one adsorbed tin atom on a dimerized Si(100)-(2×1) surface whose dimer atoms each carry a single hydrogen atom
functional: r2SCAN+rVV10
closest Si separation at the energetically most favourable adsorption site: 2.62 Å
vertical distance above the outermost atom of the clean surface, at the minimum-energy site: 0.44 Å
Bader charge in the ground-state adsorption site: 0.39 e
Hirshfeld spin moment (absolute value) of the adsorbed atom at its global-minimum adsorption site: 0.00 μB